Computed values

compound, theory, remark, length of the O–Si bond in the adsorbed state [Å], longest intra-adsorbate Si-I bond length [Å]
SiI3OC(CH3)(CHC(CH3)(O)) adsorbed on Ni/Si-terminated NiSi(010) (axes b < a < c), rev-vdW-DF2, "a lower, chelated state may have been missed", 1.61, 2.52